First-principles data

| crystal | space group | theory | result |
|---|---|---|---|
| In5Ga6Sn | C2/m, monoclinic | DFT (r2SCAN) | mean Bader effective charge QB of In 0.13 e; mean Bader effective charge QB of Ga -0.11 e; mean Bader effective charge QB of Sn -0.03 e |
| Sr4Ca3Sn3N2 | Cmmm, orthorhombic | DFT (r2SCAN) | ⟨ε2^inter⟩ (800–2500 nm) 7.9 |
| MgAg2Au | P4/mmm, tetragonal | DFT (r2SCAN) | wavelength of the dip in reflectivity 700 nm; R_min at the reflectivity dip 82 % |
| TmAc2ScS6 | P21/c | DFT (r2SCAN) | heat of formation -2.47 eV/atom |
| Na3NpBr6 | P21/c, monoclinic | r²SCAN+U | calculated energy band gap 2.80 eV |
| C8H9NO4S | P-1 | r²SCAN+rVV10 | mean Bader effective charge QB of C 0.22 e; mean Bader effective charge QB of H 0.20 e; mean Bader effective charge QB of O -1.32 e; mean Bader effective charge QB of N -1.47 e; mean Bader effective charge QB of S 3.16 e |
| CaNi4In6 | I-42m, tetragonal | DFT (r2SCAN) | interband part of Im ε(ω) at a photon energy of 0.5 eV 29; interband part of Im ε(ω) at a photon energy of 0.75 eV 25; interband part of Im ε(ω) at a photon energy of 1 eV 26; interband part of Im ε(ω) at a photon energy of 1.25 eV 33; interband part of Im ε(ω) at a photon energy of 1.5 eV 26; interband part of Im ε(ω) at a photon energy of 2 eV 28 |
| Y5ScAg6 | Cmmm, orthorhombic | DFT (r2SCAN) | color coordinate L* 70; color coordinate a* 9; b* (CIELAB color) 8; colour coordinate C* (CIELAB) 12 |
| Ti4Pd3Al2 | C2/m, monoclinic | DFT (r2SCAN) | Vzz at the Al nucleus -1.65 ×10²¹ V/m²; aluminum electric field gradient (EFG) asymmetry parameter 0.57; magnitude of CQ(Al) 5.86 MHz; highest nuclear quadrupole resonance frequency of aluminum 1.66 MHz |
| NiIr5Zn6 | Cmmm, orthorhombic | DFT (r2SCAN) | volume 13.3 Å³/atom |
| LiSbS2 | C2/c, monoclinic | r²SCAN shifted to the HSE06 gap | calculated absorption edge offset above Eg 0.39 eV; direct absorption edge (α = 10 μm⁻¹) 2.04 eV; direct contribution to the absorption coefficient at 589 nm 13 per μm; theoretical maximum power conversion efficiency of a 0.5 μm thick solar cell from direct absorption 21.2 % |
| Ba3SrPtBi2 | Immm | hybrid DFT (HSE06) | calculated direct gap Eg^dir 1.07 eV; calculated fundamental gap including spin–orbit effects 0.21 eV; calculated direct gap Eg,dir with spin-orbit coupling included 0.77 eV |
| Sc6CoZn5 | Cmmm, orthorhombic | DFT (r2SCAN) | heat of formation -0.39 eV/atom |
| Sc2CoIn | P4/mmm, tetragonal | DFT (r2SCAN) | unscreened Drude plasma energy 4.03 eV; minimum unscreened ħω_p over polarizations 3.08 eV; lowest volume plasmon energy Ep 13.12 eV; opaque-surface solar absorptance α_sol 50 %; light transmittance τv of a 10 nm layer 27 %; spectral width of the hyperbolic regime 0.00 eV |
| Pd3S2 | R32, rhombohedral | hybrid DFT (HSE06) | calculated energy band gap 0.00 eV |
| Y3Si3O10F | P21/c | hybrid DFT (HSE06) | calculated direct gap Eg^dir 7.07 eV; calculated fundamental gap including spin–orbit effects 7.05 eV |
| α-ZnP2O6 | C2/c | DFT (r2SCAN) | effective mass of electrons at an angle of 8° to the crystallographic c axis 0.49 m_e; me* perpendicular to that axis 0.47 m_e |
| (NH4)2SO3·H2O | P21/c, monoclinic | r²SCAN+rVV10 | energy separation ΔE to the next valence band 0.00 eV |
| La4NiAg3 | Pmm2, orthorhombic | DFT (r2SCAN) | bulk resistivity times mean free path along the axis where the product is largest 26.3 ×10⁻¹⁶ Ω m²; charge-current spin polarization Pj -13 % |
| MgAu2Sb | P4/mmm, tetragonal | DFT (r2SCAN) | bulk resistivity times mean free path along the axis where the product is largest 33.9 ×10⁻¹⁶ Ω m² |
| CdO | Fm-3m | DFT (r2SCAN) | mean atoms-in-molecules (AIM) basin volume for Cd 13.9 Å3; mean atoms-in-molecules (AIM) basin volume for O 12.2 Å3 |
| Ca2Pt4CuSb3 | P-4m2, tetragonal | DFT (r2SCAN) | volumetric mass density 10.1 g/cm^3 |
| FeRu3O6 | Cmmm, orthorhombic | hybrid DFT (HSE06) | magnitude of the largest Fe magnetic moment within atomic spheres 3.49 μ_B; magnitude of the largest Ru magnetic moment within atomic spheres 1.19 μ_B |
| La2Re3B7 | Pcca | DFT (r2SCAN) | calculated fundamental gap including spin–orbit effects 0.00 eV |
| Gd4SnSe3 | I4/mmm, tetragonal | hybrid DFT (HSE06) | calculated energy band gap 0.00 eV |
| La4V5Si4O22 | P-1, triclinic | r²SCAN+U | number of 3p electrons per silicon atom in filled states 0.9; occupied Si 3p band centre relative to the VBM -6.82 eV; number of 2p electrons per oxygen atom in filled states 5.0; occupied O 2p band centre relative to the VBM -4.83 eV |
| Ba2CaPt | Pnna, orthorhombic | DFT (r2SCAN) | bulk resistivity times mean free path along the axis where the product is largest 95.5 ×10⁻¹⁶ Ω m² |
| InRh4Te8 | F-43m, cubic | r²SCAN+rVV10 | wavelength of the dip in reflectivity 690 nm; R_min at the reflectivity dip 40 % |
| Sr2PtAg | P21/m, monoclinic | DFT (r2SCAN) | mean atoms-in-molecules (AIM) basin volume for Sr 21.1 Å3; mean atoms-in-molecules (AIM) basin volume for Pt 38.2 Å3; mean atoms-in-molecules (AIM) basin volume for Ag 33.8 Å3 |
| La2Ni3Zn | Fmmm | DFT (r2SCAN) | real part of the relative permittivity at 633 nm -2.7; imaginary permittivity ε″ at 633 nm 24 |
| Ba2YVO6 | Fm-3m | DFT (r2SCAN) | me* (DOS) 2.9 m_e; CB effective density of states at 300 K 1.2e+20 cm^-3; energy separation to the next conduction band 0.54 eV; effective hole mass 2.2 m_e; hole DOS effective mass 7.3 m_e; valence band effective density of states Nv at 300 K 4.9e+20 cm^-3 |
| CeMnBr6 | P-31m, trigonal | r²SCAN+U+rVV10 | mean atoms-in-molecules (AIM) basin volume for Ce 18.8 Å3; mean atoms-in-molecules (AIM) basin volume for Mn 12.1 Å3; mean atoms-in-molecules (AIM) basin volume for Br 38.1 Å3 |